## W on Si's site near the interface of SiO2 on Si(001) (model 3), 1.4 Å into the amorphous SiO2 from interface 2, at a site bonded to 4 O
HSE results
remark: one site in one model; one charge is only metastable; includes a wider rearrangement of the stack; this method missed its lab check; includes rebonding
vertical (Franck–Condon) transition level from charge state -1 to 0, above E$_{V}$ of Si: 0.44 eV
relaxation energy after the vertical transition from charge -1 to 0: 1.42 eV
offset ΔQ of the potential energy minima in the configuration coordinate diagram, 0/-1: 10.7 amu^½ Å